Relaxed structures from a DFT study of the P vacancy at the P core of the perfect 60° dislocation in InP (F-43m)

They can include metastable forms and reference structures, such as a clean host or a free molecule. Learned potentials proposed many of the starting structures, and made any amorphous part.

The defect in the dipole's cell (In288P287, charge +1), relaxed in r2SCAN:
575
Lattice="19.6787 -20.5315 -0.9592 23.5939 20.5315 0.4259 0 0 16.707" pbc="T T T"
P 23.931 -3.85 -0.061
In 19.042 -2.978 -0.066
In 26.343 -2.99 -0.056
P 16.695 -3.888 0.036
P 21.715 -7.258 0.118
P 29.093 -7.196 0.137
In 24.121 -6.411 0.089
P 31.576 -3.57 0.092
P 21.507 -17.532 0.213
In 23.962 -16.656 0.209
P 24.135 -14.092 0.225
In 26.583 -13.267 0.231
P 26.645 -10.68 0.191
In 21.781 -9.819 0.196
In 29.08 -9.811 0.218
In 16.912 -6.427 0.191
In 31.519 -6.229 0.192
In 16.803 -16.682 0.27
P 16.95 -14.129 0.331
In 19.345 -13.242 0.26
P 19.381 -10.686 0.253
In 11.988 -3.254 0.329
P 11.402 -0.801 0.3
In 14.634 -9.856 0.381
P 14.556 -7.329 0.382
In 34.203 -2.89 0.409
P 12.242 -10.683 0.524
In 9.869 -6.159 0.484
P 42.132 -0.465 0.586
In 37.464 0.445 0.617
P 7.532 -7.211 0.745
P 34.992 -0.409 0.695
P 37.994 2.967 0.769
In 5.369 -2.925 0.895
In 33.447 4.077 0.941
In 35.852 7.326 0.887
P 33.44 6.585 0.998
In 8.503 0.36 1.116
In 1.305 0.471 1.111
P 31.09 3.197 1.071
In 31.079 10.776 1.094
P 5.998 -0.44 1.154
P 9.204 2.856 1.194
In 28.681 7.4 1.173
P 28.673 9.936 1.202
In 11.793 3.593 1.293
P 11.769 6.237 1.262
P 26.334 6.447 1.302
In 14.187 7.198 1.324
P 14.208 9.816 1.259
P 21.487 9.811 1.341
In 16.644 10.668 1.325
In 23.885 10.691 1.305
P 23.955 13.25 1.345
P 16.727 13.253 1.327
In 26.347 14.151 1.292
In 26.455 3.896 1.356
P 19.113 6.383 1.384
In 21.517 7.248 1.369
In 19.174 14.093 1.366
P 19.405 16.657 1.434
P 26.565 16.702 1.391
In 21.863 17.546 1.438
P 14.909 -0.557 1.496
P 16.852 2.941 1.452
P 24.115 2.969 1.469
In 19.26 3.817 1.475
In 17.263 0.392 1.64
P 22.163 -0.461 1.725
P 29.322 -0.417 1.713
In 24.528 0.433 1.711
P 20.274 -3.852 2.037
In 22.66 -2.989 2.001
In 31.418 0.87 2.022
P 27.68 -3.805 2.069
In 15.407 -3.023 2.063
In 30.122 -2.894 2.118
P 25.378 -7.249 2.189
In 20.492 -6.403 2.199
In 27.8 -6.384 2.208
P 17.932 -17.572 2.349
In 20.349 -16.659 2.309
P 20.523 -14.102 2.344
In 22.939 -13.234 2.315
P 22.994 -10.669 2.287
P 30.279 -10.733 2.32
In 18.195 -9.825 2.345
In 25.417 -9.824 2.273
P 18.112 -7.278 2.281
P 32.733 -7.166 2.305
In 15.808 -13.238 2.429
P 15.813 -10.701 2.459
In 13.357 -6.532 2.49
In 35.205 -6.389 2.453
P 13.1 -4.02 2.452
P 35.394 -3.809 2.504
In 11.007 -9.785 2.565
P 10.93 -7.234 2.564
In 37.912 -2.99 2.568
P 38.559 -0.48 2.698
In 41.01 0.432 2.681
In 34.043 0.689 2.826
In 6.313 -6.468 2.851
In 36.944 3.935 2.87
P 6.329 -3.916 2.996
P 34.554 3.172 3.007
P 37.008 6.465 2.955
In 32.261 7.4 3.097
P 2.435 -0.423 3.199
In 4.892 0.474 3.248
In 29.915 4.067 3.168
P 29.872 6.578 3.247
P 32.217 9.918 3.172
In 8.549 -2.923 3.349
P 9.575 -0.642 3.275
P 5.468 2.993 3.257
In 7.981 3.779 3.279
P 8.105 6.364 3.282
In 10.568 7.178 3.337
In 13.006 10.74 3.332
In 27.454 10.733 3.298
P 13.139 2.842 3.409
P 27.649 3.019 3.449
P 15.453 6.368 3.43
In 25.117 7.284 3.392
P 17.864 9.81 3.419
P 25.077 9.836 3.384
In 20.284 10.667 3.43
P 27.499 13.275 3.363
In 22.782 14.113 3.441
In 13.581 0.272 3.476
In 15.56 3.783 3.509
In 22.895 3.841 3.544
P 22.738 6.397 3.459
In 17.876 7.234 3.463
P 20.366 13.234 3.452
P 23.018 16.67 3.518
In 25.435 17.596 3.486
P 20.515 2.963 3.582
P 18.536 -0.458 3.77
P 25.76 -0.469 3.833
In 20.914 0.42 3.779
In 28.077 0.504 3.762
P 23.931 -3.851 4.112
In 19.007 -2.981 4.084
In 26.343 -2.989 4.12
P 16.647 -3.882 4.17
P 21.714 -7.259 4.294
P 29.094 -7.194 4.314
In 24.121 -6.413 4.266
P 31.579 -3.569 4.27
P 21.512 -17.535 4.392
In 16.805 -16.683 4.447
In 23.968 -16.657 4.392
P 24.138 -14.093 4.403
In 26.586 -13.267 4.409
In 19.346 -13.244 4.438
P 19.382 -10.687 4.429
P 26.647 -10.68 4.368
In 21.782 -9.819 4.374
In 29.081 -9.809 4.395
In 16.9 -6.418 4.358
In 31.521 -6.227 4.37
P 16.951 -14.129 4.507
P 11.438 -0.631 4.454
P 12.208 -10.636 4.641
In 14.619 -9.859 4.554
P 14.547 -7.33 4.563
In 12.063 -3.086 4.608
In 34.208 -2.89 4.587
In 9.808 -6.619 4.765
P 42.134 -0.465 4.765
In 37.468 0.444 4.794
P 7.403 -7.326 4.944
P 34.997 -0.409 4.871
P 37.997 2.966 4.943
In 35.839 7.364 5.033
P 9.817 -4.129 5.058
In 5.317 -2.921 5.147
In 33.447 4.082 5.114
P 31.089 3.199 5.242
P 33.437 6.591 5.17
P 6.049 -0.445 5.325
In 1.308 0.467 5.294
In 31.01 10.686 5.283
In 8.58 0.418 5.379
P 9.214 2.917 5.386
P 11.776 6.257 5.441
In 28.658 7.357 5.351
P 14.211 9.826 5.436
P 28.615 9.882 5.381
In 11.805 3.618 5.476
In 26.445 3.879 5.532
P 26.311 6.425 5.478
In 14.193 7.212 5.503
In 21.522 7.253 5.545
P 21.491 9.815 5.517
In 16.648 10.674 5.503
In 23.889 10.693 5.48
P 16.73 13.259 5.505
P 23.959 13.251 5.518
In 19.176 14.096 5.544
In 26.354 14.147 5.47
P 16.859 2.958 5.629
P 24.105 2.958 5.645
P 19.118 6.391 5.56
P 19.407 16.659 5.613
P 26.528 16.701 5.575
In 21.866 17.546 5.617
P 14.926 -0.547 5.673
In 19.268 3.826 5.652
In 17.271 0.411 5.821
P 22.159 -0.465 5.901
P 29.321 -0.417 5.888
In 24.524 0.424 5.888
P 20.256 -3.851 6.193
P 27.679 -3.806 6.244
In 22.646 -2.994 6.166
In 31.419 0.869 6.189
In 15.503 -3.004 6.277
In 30.121 -2.894 6.294
P 18.102 -7.273 6.447
P 25.378 -7.253 6.366
In 20.484 -6.401 6.37
In 27.8 -6.385 6.385
P 17.933 -17.574 6.526
In 20.352 -16.663 6.487
P 20.524 -14.105 6.521
In 22.942 -13.237 6.494
P 22.995 -10.672 6.464
P 30.281 -10.726 6.499
In 18.186 -9.822 6.514
In 25.419 -9.83 6.453
P 32.735 -7.162 6.483
In 15.802 -13.238 6.601
P 15.804 -10.701 6.629
In 35.207 -6.386 6.632
In 13.362 -6.488 6.662
P 13.222 -3.966 6.666
P 35.4 -3.806 6.684
In 11.047 -9.898 6.788
P 11.006 -7.387 6.838
In 37.92 -2.988 6.75
P 38.56 -0.477 6.877
In 41.013 0.43 6.861
In 34.043 0.691 6.997
In 36.939 3.948 7.033
In 6.277 -6.442 7.055
P 36.996 6.481 7.105
P 6.369 -3.906 7.194
In 8.761 -3.158 7.189
P 34.553 3.174 7.179
In 29.912 4.052 7.346
In 32.255 7.379 7.279
P 32.219 9.892 7.348
P 2.451 -0.427 7.373
In 4.919 0.463 7.419
P 5.478 2.99 7.435
P 29.865 6.561 7.425
P 9.524 -0.723 7.487
In 7.985 3.8 7.479
P 8.106 6.38 7.468
In 10.572 7.186 7.519
In 13.008 10.745 7.511
In 27.442 10.724 7.485
P 27.479 13.264 7.55
In 13.567 0.267 7.641
P 13.141 2.843 7.585
P 27.643 3.011 7.626
P 15.454 6.371 7.607
P 22.734 6.395 7.637
In 17.878 7.236 7.64
In 25.112 7.279 7.571
P 17.865 9.812 7.596
P 25.066 9.83 7.565
In 20.286 10.668 7.607
P 20.37 13.234 7.629
In 22.787 14.111 7.618
In 15.559 3.787 7.687
In 22.896 3.84 7.722
P 23.013 16.669 7.7
In 25.427 17.594 7.69
P 20.516 2.966 7.76
P 18.543 -0.457 7.948
In 28.075 0.498 7.939
P 25.757 -0.473 8.011
In 20.917 0.424 7.957
P 23.923 -3.851 8.282
In 19.055 -2.975 8.277
In 26.337 -2.993 8.293
In 24.118 -6.412 8.438
P 16.712 -3.882 8.378
P 31.576 -3.57 8.446
In 21.777 -9.818 8.546
P 21.71 -7.258 8.464
P 29.093 -7.196 8.492
In 16.911 -6.421 8.54
In 31.52 -6.228 8.547
P 21.514 -17.539 8.569
In 16.8 -16.683 8.62
In 23.972 -16.667 8.57
P 24.139 -14.1 8.583
In 26.588 -13.275 8.601
In 19.34 -13.241 8.609
P 19.376 -10.684 8.599
P 26.647 -10.686 8.551
In 29.081 -9.812 8.576
P 11.425 -0.637 8.611
P 16.945 -14.13 8.679
In 14.625 -9.856 8.73
P 14.556 -7.326 8.729
In 12.072 -3.089 8.784
In 34.205 -2.887 8.762
P 12.242 -10.707 8.858
P 42.142 -0.466 8.942
In 9.822 -6.621 8.958
P 34.99 -0.404 9.048
In 37.461 0.454 8.967
P 7.412 -7.334 9.114
P 37.987 2.979 9.113
P 9.823 -4.137 9.205
In 35.855 7.308 9.226
In 5.351 -2.932 9.311
In 33.444 4.069 9.292
P 33.439 6.575 9.349
P 31.088 3.183 9.42
P 6.043 -0.452 9.511
In 1.32 0.46 9.47
In 28.656 7.352 9.527
In 31.015 10.681 9.453
In 8.57 0.39 9.55
P 9.215 2.896 9.568
P 11.776 6.251 9.619
P 14.212 9.825 9.614
P 28.618 9.877 9.558
In 11.798 3.608 9.651
In 26.445 3.876 9.71
P 19.115 6.389 9.738
P 26.309 6.421 9.656
In 14.191 7.21 9.68
In 21.519 7.25 9.724
P 21.486 9.812 9.696
In 16.649 10.674 9.681
In 23.883 10.691 9.661
P 23.954 13.248 9.701
P 16.733 13.259 9.682
In 19.18 14.096 9.722
In 26.345 14.149 9.655
P 14.924 -0.554 9.842
P 16.857 2.955 9.806
P 24.104 2.957 9.823
In 19.264 3.825 9.83
P 19.418 16.66 9.795
P 26.547 16.698 9.762
In 21.882 17.544 9.809
In 17.267 0.407 9.995
P 22.158 -0.466 10.08
P 29.318 -0.422 10.066
In 24.523 0.425 10.066
P 20.28 -3.852 10.387
P 27.675 -3.808 10.419
In 22.663 -2.993 10.351
In 31.417 0.859 10.38
P 25.374 -7.25 10.541
In 20.493 -6.403 10.548
In 15.513 -3.005 10.453
In 30.117 -2.898 10.47
P 22.99 -10.669 10.637
In 25.414 -9.825 10.626
P 18.114 -7.278 10.628
In 27.797 -6.386 10.561
P 17.928 -17.57 10.7
In 20.347 -16.659 10.657
P 20.518 -14.102 10.693
In 22.936 -13.235 10.666
P 30.279 -10.738 10.677
In 18.192 -9.825 10.694
P 32.733 -7.167 10.66
In 15.804 -13.243 10.778
P 15.811 -10.706 10.804
In 13.371 -6.495 10.831
In 35.205 -6.389 10.807
P 13.238 -3.976 10.838
P 35.395 -3.808 10.858
In 37.912 -2.986 10.921
In 11.052 -9.922 10.971
P 11.026 -7.417 11.014
P 38.557 -0.474 11.047
In 41.01 0.433 11.032
In 6.294 -6.454 11.23
In 34.043 0.689 11.183
In 36.942 3.935 11.223
In 8.77 -3.172 11.315
P 37.003 6.463 11.31
P 6.381 -3.919 11.37
P 34.551 3.172 11.362
In 29.913 4.047 11.521
In 32.255 7.373 11.454
P 32.22 9.885 11.522
P 2.45 -0.43 11.558
In 4.916 0.451 11.598
P 5.475 2.978 11.618
P 29.866 6.555 11.599
P 9.528 -0.742 11.662
In 7.993 3.752 11.672
P 8.109 6.346 11.654
In 10.569 7.17 11.698
In 25.111 7.277 11.749
P 25.067 9.828 11.741
In 13.006 10.738 11.689
In 27.442 10.723 11.66
P 27.488 13.261 11.725
In 13.555 0.253 11.806
P 13.135 2.832 11.761
P 27.643 3.008 11.803
P 15.451 6.365 11.784
P 22.733 6.393 11.815
In 17.874 7.232 11.818
P 17.864 9.809 11.775
In 20.285 10.667 11.787
P 20.37 13.234 11.808
In 22.787 14.114 11.8
P 20.512 2.963 11.937
In 15.551 3.779 11.863
In 22.893 3.838 11.9
P 23.044 16.669 11.89
In 25.477 17.582 11.889
P 18.535 -0.461 12.127
In 20.911 0.421 12.135
In 28.073 0.495 12.116
P 25.756 -0.475 12.188
P 23.93 -3.851 12.468
In 19.056 -2.977 12.459
In 26.342 -2.994 12.474
P 21.712 -7.258 12.646
In 24.119 -6.412 12.618
P 16.714 -3.887 12.559
P 31.575 -3.571 12.622
P 21.506 -17.532 12.742
In 23.962 -16.658 12.737
P 26.644 -10.681 12.722
In 21.779 -9.819 12.725
In 29.079 -9.812 12.749
P 29.091 -7.197 12.668
In 16.922 -6.424 12.718
In 31.518 -6.229 12.723
In 16.802 -16.681 12.798
P 24.134 -14.093 12.754
In 26.583 -13.269 12.764
In 19.342 -13.242 12.788
P 19.379 -10.686 12.78
P 11.428 -0.657 12.792
P 16.947 -14.128 12.859
In 14.631 -9.869 12.904
P 14.574 -7.343 12.891
In 12.065 -3.116 12.937
In 34.203 -2.891 12.939
P 12.238 -10.689 13.061
In 9.856 -6.629 13.118
P 42.131 -0.465 13.116
In 37.466 0.445 13.146
P 34.997 -0.411 13.227
P 7.43 -7.331 13.295
P 37.993 2.968 13.298
P 9.816 -4.152 13.358
In 35.852 7.323 13.418
In 5.47 -2.96 13.531
In 33.446 4.076 13.473
P 33.439 6.583 13.531
In 1.305 0.47 13.639
P 31.087 3.196 13.603
In 31.017 10.689 13.623
P 6.037 -0.459 13.699
In 28.659 7.352 13.701
P 28.622 9.876 13.732
In 8.578 0.267 13.773
P 9.211 2.807 13.767
In 11.781 3.569 13.832
P 11.771 6.223 13.798
P 26.311 6.422 13.832
P 14.207 9.813 13.791
In 23.889 10.692 13.838
In 26.356 14.154 13.827
In 26.446 3.876 13.886
P 19.113 6.384 13.915
In 14.183 7.193 13.857
In 21.518 7.249 13.902
P 21.49 9.812 13.874
In 16.643 10.667 13.857
P 16.727 13.253 13.858
P 23.963 13.25 13.878
In 19.173 14.094 13.897
P 14.903 -0.565 14.028
P 16.85 2.946 13.982
P 24.105 2.957 14
In 19.259 3.818 14.008
P 19.406 16.659 13.965
P 26.627 16.697 13.963
In 21.865 17.545 13.97
P 29.32 -0.418 14.243
In 17.251 0.397 14.173
In 24.523 0.424 14.242
P 22.159 -0.467 14.256
In 22.66 -2.993 14.532
In 31.419 0.866 14.543
P 20.275 -3.852 14.572
P 27.679 -3.806 14.599
In 15.518 -3.004 14.632
In 30.12 -2.895 14.648
P 25.376 -7.249 14.719
In 20.492 -6.403 14.73
In 27.799 -6.385 14.738
In 20.346 -16.658 14.836
In 22.937 -13.234 14.843
P 22.992 -10.669 14.816
In 25.415 -9.825 14.803
P 18.114 -7.279 14.812
P 32.731 -7.168 14.835
P 17.929 -17.571 14.879
P 20.52 -14.101 14.872
P 30.278 -10.737 14.851
In 18.194 -9.827 14.873
In 15.806 -13.24 14.96
P 15.812 -10.703 14.988
In 13.383 -6.539 14.985
In 35.203 -6.39 14.983
P 13.244 -4.023 14.979
P 35.393 -3.81 15.035
In 37.91 -2.989 15.098
In 11.041 -9.878 15.172
P 11.013 -7.362 15.227
P 38.557 -0.479 15.229
In 41.009 0.433 15.211
In 6.274 -6.465 15.401
In 34.042 0.687 15.354
In 36.943 3.934 15.401
P 34.553 3.17 15.538
P 37.006 6.463 15.491
P 6.535 -3.95 15.599
In 32.257 7.389 15.635
In 9.047 -3.522 15.722
P 2.43 -0.426 15.727
In 29.913 4.061 15.704
P 32.222 9.904 15.699
In 4.885 0.475 15.755
P 5.465 2.993 15.787
In 7.981 3.779 15.812
P 8.103 6.363 15.816
P 29.869 6.571 15.78
In 27.451 10.717 15.836
P 9.496 -0.958 15.897
P 13.116 2.778 15.944
In 10.568 7.173 15.865
In 25.115 7.278 15.926
P 25.074 9.828 15.92
In 13.004 10.737 15.863
P 27.48 13.254 15.903
In 13.522 0.191 16.012
P 27.646 3.016 15.981
In 15.537 3.748 16.042
P 15.441 6.34 15.961
P 22.736 6.393 15.992
In 17.865 7.219 15.994
P 17.859 9.799 15.95
In 20.279 10.662 15.961
P 20.365 13.23 15.982
In 22.782 14.111 15.971
In 25.439 17.587 16.023
P 20.514 2.962 16.113
In 22.895 3.838 16.076
P 23.019 16.668 16.05
P 18.537 -0.462 16.299
In 20.913 0.42 16.309
In 28.077 0.503 16.294
P 25.76 -0.47 16.365
